First-principles data

HfZrO4 (Pc), Mg on Hf's site next to Y on Hf's site, polar orthorhombic phase, Hf and Zr in alternate (001) planes, charge 0, spin 1/2, about C1 symmetry, nucleus: Zr with 7 O at 2.05 to 2.27 Å, 2.09 Å from the atom with the most spin by hybrid DFT (HSE06) (remark: a lower, rearranged state exists) => quadrupole coupling eQVzz/h of ⁹¹Zr 25.1 MHz, field-gradient asymmetry η 0.77, net spin on the atom (in its Voronoi cell) -0.015 electrons, net s spin on the atom (in its PAW sphere) -0.003 electrons, net p spin on the atom (in its PAW sphere) -0.001 electrons, net d spin on the atom (in its PAW sphere) -0.012 electrons
zircon (ZrSiO4), zirconium vacancy (V_Zr), charge -1, spin 1/2, about C1 symmetry, nucleus: Zr with 8 O at 1.98 to 2.38 Å, 2.38 Å from the atom with the most spin by r2SCAN on HSE06 geometries (remark: this charge is never the stable one; the state is in doubt) => quadrupole coupling eQVzz/h of ⁹¹Zr -46.9 MHz, net spin on the atom (in its Voronoi cell) -0.009 electrons